First-principles data

formula, symmetry, functional, net magnetization [Bohr magnetons per atom]
LiMgZr, P4/nmm, DFT (r2SCAN), 0.00